DFT results

Calculations on LaMn2Si (space group R3m) with r²SCAN yield an electron occupation of the 5d subshell per lanthanum atom of 2.3, an occupied La 5d band centre relative to EF of -2.04 eV, an electron occupation of the 4f subshell per lanthanum atom of 0.1, an occupied La 4f band centre relative to EF of -1.74 eV, an electron occupation of the 3d subshell per manganese atom of 5.6 and an occupied Mn 3d band centre relative to EF of -3.61 eV.
Calculations on orthorhombic Ta2PdS5 (space group Cmcm) with r2SCAN+rVV10 yield a N_4d(EF) of Pd in states/(eV·Pd atom) of 0.063, a N_5d(EF) of Ta in states/(eV·Ta atom) of 0.091 and a N_3p(EF) of S in states/(eV·S atom) of 0.024.
Calculations on the 121Sb Mössbauer spectrum of CrFeSb (space group F-43m) with r²SCAN yield an isomeric shift of Sb referred to InSb of 2.07 mm/s and an electric quadrupole interaction parameter eQV_zz for antimony of 0.00 mm/s.
Calculations on triclinic CaSc2VO6 (space group P1) with HSE yield a maximum absolute local magnetic moment on V (atomic-sphere integration) of 0.78 Bohr magnetons.
With r2SCAN + spin-orbit coupling, we obtain for monoclinic Sn3F8 (space group P21/c) a spin splitting ΔEVB of 0.00 meV, a coefficient α of the SOC-induced valence-band spin splitting of 0.00 eV Å, a spin-splitting energy ΔE (CB) of 0.00 meV and a spin-splitting strength α in the conduction band of 0.00 eV Å.
With r2SCAN+rVV10 shifted to the HSE06 gap, we obtain for rhombohedral Cs3NbOS3 (space group R3m) a RI at 589 nm (polarization ⊥ c) of 2.11 and a refractive index at 589 nm for light polarized along c of 1.96.
Calculations on triclinic K2HgIn2I6 (space group P-1) with r2SCAN+rVV10 yield an electric field gradient (EFG) Vzz at potassium nuclei of 0.96 ×10²¹ V/m², an asymmetry parameter η of the K EFG tensor of 0.34, a K quadrupolar coupling constant CQ (absolute value) of 1.40 MHz, a highest nuclear quadrupole resonance frequency of potassium of 0.713 MHz, an electric field gradient (EFG) Vzz at indium nuclei of -16.0 ×10²¹ V/m² and an asymmetry parameter η of the In EFG tensor of 0.20.
With r2SCAN + spin-orbit coupling, we obtain for tetragonal CsTaCl2F4 (space group P42/mcm) a spin splitting ΔEVB of 0.00 meV, a coefficient α of the SOC-induced valence-band spin splitting of 0.00 eV Å, a spin-splitting energy ΔE (CB) of 0.00 meV and a spin-splitting strength α in the conduction band of 0.00 eV Å.